- tetragonal Al1 Ga1 N3 Sc1 (I4mm, tetragonal), +1.5% equibiaxial strain in (110): PBEsol volume 9.9 Å³ per atom
- orthorhombic B4 Sc1 Ti1 (Immm, orthorhombic): PBEsol+DMFT largest lasting moment of a d shell in the paramagnet 0.052 μB, largest instantaneous moment of a d shell 1.543 μB, mass enhancement of the quasiparticles 1.063
- orthorhombic Mg3 O4 Sr1 (Cmmm, orthorhombic): DD-RSH-CAM calculated band gap 6.36 eV
- tetragonal Gd1 N1 Sn1 (P4/nmm, tetragonal): MACE-MPA-0 (machine-learned potential) formation energy -0.80 eV per atom